tetragonal Ti5MoZn4(110) surface in P4/mmm, tetragonal, 6.7 Å thick film; HSE; workfunction 4.4 eV
orthorhombic HfGe2(100) surface in Cmcm, orthorhombic, 3.8 Å thick film; r²SCAN; workfunction 4.5 eV
CrAl3, (0001) film, about 9 Å thick, with Zn for the outermost Al; HSE12s (remark: doubtful); workfunction 4.3 eV
monoclinic TaW2SnS8 in Cm, monoclinic, isolated sheet, 1-layer; HSE06+D3(BJ); workfunction 6.1 eV
NbW4Mo in P3m1, (11-20) surface, 6.7 Å film; r²SCAN+SOC; workfunction 4.8 eV
monoclinic Nb3Rh7(100) surface in C2/m, monoclinic, 6.9 Å thick film; GGA-PBEsol; workfunction 4.0 eV
tetragonal MgNiP(100) surface in P4/nmm, tetragonal, 11.3 Å thick film; r²SCAN+rVV10; workfunction 4.3 eV
trigonal Ge3Si2C(11-20) surface in P3m1, trigonal, 7.4 Å thick film; r²SCAN; workfunction 4.7 eV